We ran DD-PBE0 on HSE06 geometries on the zirconium self-interstitial in monoclinic O2Zr (charge -1, spin 1/2, about C1 symmetry, nucleus: Zr with 7 O at 2.04 to 2.34 Å, 4.19 Å from the atom with the most spin) (remark: hardly checked against measurements for such a metal; the orbital term is left out, and may be large; the isotropic part lacks core polarization) and found that its axial ⁹¹Zr hyperfine coupling b (A∥ = a + 2b) is 1.52 MHz. We ran r²SCAN on HSE06 geometries on a carbon atom occupying an oxygen lattice site in HfO4Zr (Pc) (polar orthorhombic phase, Hf and Zr in alternate (001) planes, charge +3, spin 1/2, on the O site with 2 Hf and 2 Zr at a mean 2.19 Å, about C1 symmetry, nucleus: Zr with 6 O at 2.06 to 2.19 Å and 1 C at 2.32 Å, 2.32 Å from the atom with the most spin) (remark: the isotropic part lacks core polarization; in a test radical the isotropic part was over 25% off the all-electron value) and found that its axial ⁹¹Zr hyperfine coupling b (A∥ = a + 2b) is -5.40 MHz. When a nitrogen atom occupying an oxygen lattice site in O4SiZr (I41/amd) (charge 0, spin 1/2, about Cs symmetry, nucleus: Zr with 7 O at 2.13 to 2.33 Å and 1 N at 2.28 Å, 2.28 Å from the atom with the most spin) is calculated with r²SCAN on HSE06 geometries (remark: the isotropic part lacks core polarization; in a test radical the isotropic part was over 25% off the all-electron value), the axial ⁹¹Zr hyperfine coupling b (A∥ = a + 2b) is 0.47 MHz.